Simulation summary

Task: estimate the r2SCAN+rVV10 result for Mg2GeSe4 (I-42m).
Answer: B/G ratio 2.58, compressional wave velocity 3.56 km s⁻¹, shear wave velocity 1.80 km s⁻¹, average sound velocity 2.02 km s⁻¹, characteristic Debye temperature Θ 200 K and minimal lattice thermal conductivity (k_min) 0.44 W m-1 K-1

Task: estimate the DFT-r2SCAN result for Gd2BiO2 (I4/mmm).
Answer: average Bader charge of Gd 1.98 e, average Bader charge of Bi -1.21 e and average Bader charge of O -1.37 e

Q: What does r2SCAN+rVV10 give for triclinic CsCuS4 (P-1, No. 2)?
A: The valence-band separation Ev1 − Ev2 is 0.01 eV.

Task: estimate the DFT-r2SCAN result for β-Li3PO4.
Answer: second-order elastic constant C11 134 GPa, second-order elastic constant C12 57.4 GPa, second-order elastic constant C13 44.0 GPa, second-order elastic constant C22 139 GPa, second-order elastic constant C23 36.8 GPa and second-order elastic constant C33 145 GPa